crystal, symmetry, case, method, remark, result
BeCdGe2P4, "I-4, No. 82", "Sb-for-Ge substitution, on the 2b lattice site at 0, 0, 0.5", r2SCAN with HSE06 band edges, -, "ZPL energy for hole capture by the 0 charge state 1.11 eV; lattice reorganization energy λ (h⁺ capture, initial q = 0) 0.26 eV; mean phonon energy ħω for hole capture at q = 0 34 meV; S (Huang–Rhys, lower bound) for h⁺ capture at q = 0 7.5; classical barrier for nonradiative hole capture in charge state 0 0.70 eV; E_em (radiative h⁺ capture, initial charge 0) 0.85 eV"
K3SbSe3, "P213, No. 198", "(110) surface, top layer Se, then K, from the bulk band edges", HSE06, -, valence band maximum below the vacuum level 5.41 eV
LaCuTeS, "P21/c, No. 14", "Zr-for-La substitution, optimal growth conditions for forming the defect", r2SCAN with HSE06 band edges, further charges may be stable, ΔE_f(q = +1) with the Fermi energy at the VBM 0.61 eV; ΔE_f(q = -1) with the Fermi energy at the VBM 2.89 eV
alpha-Al2O3, -, defect pair of a La-for-Al substitution and an O vacancy, HSE06, -, pair binding energy (positive if bound) for Fermi energy at mid-gap 2.01 eV; pair binding energy (positive if bound) for Fermi energy at the conduction band edge 2.08 eV; pair binding energy (positive if bound) for neutral defects 1.23 eV
GdVxGa1−xO3 (x = 0.875), "Pnma, No. 62", randomly substituted solid solution, r2SCAN+U, -, mean first-shell distance R for V–O pairs 2.02 angstrom; mean first-shell distance R for Ga–O pairs 1.99 angstrom
K3NbSe4, "Pnma, No. 62", Mo-for-Nb substitution, r2SCAN+rVV10 with HSE06 band edges, -, unpaired electron count at charge +1 0.00; unpaired electron count at charge 0 1; unpaired electron count at charge -1 2
SnB2O3F2, "P31m, No. 157", "O-on-F antisite defect, optimal growth conditions for forming the defect", r2SCAN+rVV10 with HSE06 band edges, -, midgap formation energy 0.25 eV
CdGeN2, Pna21, Ge on Cd's site, HSE06, further charges may be stable, (+/2+) thermodynamic transition level above the valence band edge 2.20 eV; (+/2+) thermodynamic transition level below the conduction band edge 0.07 eV; (0/+) thermodynamic transition level above the valence band edge 2.25 eV; donor ionization energy (0/+) 0.02 eV